Calculated properties

DFT (r2SCAN) gives Ba6Sr7HgO28 in #2 a formation energy of -1.91 eV per atom. a search for surface states (r2SCAN+rVV10) predicts that Pb4Ca3Se7 in #146 has a computed total extent of surface states into the band gap of 0.00 eV, a computed extension of filled surface states into the gap from the valence band edge of 0.00 eV and a computed energy depth to which empty surface states extend into the bandgap of 0.00 eV.